We ran HSE06@PBE on the (100) surface of ordered Mg₀.₂₅Zn₀.₇₅S in Pmn2₁ (9.6 Å thick film) and found that its ionisation energy is 6.95 eV.
We ran revTPSS on the (001) surface of cubic CsO₄Cl (12.1 Å thick film) and found that its ionisation energy is 7.05 eV.
We ran DFT (PBE) on the (11-20) surface of CuPt-ordered In2AsSb in R3m (6.7 Å film) and found that its ionisation energy is 4.63 eV.
We ran DFT (PBE) on the (100) surface of ordered Cd₀.₂Hg₀.₈Se in I4̄m2 (6.6 Å thick film) and found that its ionisation energy is 5.33 eV.